Computed values

[rev-vdW-DF2] gaseous Fe(C13H12O) (C13H12O has SMILES [O-]C(CC[c-]1cccc1)=C1C=CC=C1), from the crystal with space group P21/c, 4 formula units per primitive cell: dipole moment μ = 3.70 D, ⟨Fe–C⟩ = 2.032 Å